First-principles data

formula, symmetry, functional, remark, result
FrK₅Br₆, C2/m, r2SCAN+rVV10, -, electron occupation of the 3p subshell per potassium atom 6.0; occupied K 3p band center relative to the valence band maximum -11.58 eV; electron occupation of the 4p subshell per bromine atom 5.8; occupied Br 4p band center relative to the valence band maximum -0.51 eV
Na3Nd(BO3)2, P21/c, HSE06, 4f levels left out, computed minimum direct energy gap 5.64 eV
Eu3B8O16, P-1, r2SCAN, -, NN B–O separation 1.35 Å; NN Eu–O separation 2.39 Å
ScMgCu2Ga2, P-3m1, r2SCAN, -, width of the photon-energy range with hyperbolic dispersion 0.00 eV; avg. Im ε_inter for λ from 800 to 2500 nm 22
Ba₃Ta₂VO₉, P3̄m1, r2SCAN+U, -, bulk modulus B0 149 GPa
MgScNpO₆, P3̄1c, r2SCAN, -, ⟨q_Bader⟩(Mg) 1.76 e; ⟨q_Bader⟩(Sc) 2.18 e; ⟨q_Bader⟩(Np) 2.92 e; ⟨q_Bader⟩(O) -1.14 e
BaIrB, Cmce, r2SCAN, -, reflectivity (450 nm) 45 %; reflectivity (550 nm) 45 %; reflectivity (633 nm) 42 %; reflectivity (650 nm) 42 %
CuMgAs₂O₇, P2₁/c, r2SCAN shifted to the HSE06 gap, -, photon energy hν at the 1 per micron onset of direct absorption 4.32 eV; computed absorption onset relative to the band gap 0.01 eV; photon energy hν at the 10 per micron onset of direct absorption 4.61 eV; direct contribution to the absorption coefficient at 589 nm 0.00 per μm; ideal solar cell efficiency for a 0.5 μm thick absorber with direct absorption only 0.0 %
LaNi₂In, Pmma, r2SCAN, -, interband part of Im ε(ω) at a photon energy of 3 eV 11; interband part of Im ε(ω) at a photon energy of 5 eV 6.5
Na₂GaAlTe₄, I4̄, r2SCAN, -, r2SCAN-calculated gap in the absence of spin-orbit effects 2.10 eV
PtCu3Au4, C2/m, r2SCAN, -, mean Bader atomic volume of platinum 17.9 Å^3; mean Bader atomic volume of copper 11.7 Å^3; mean Bader atomic volume of gold 17.2 Å^3
PrCoC2, Cc, r2SCAN, -, average volume per atom 13 Å3/atom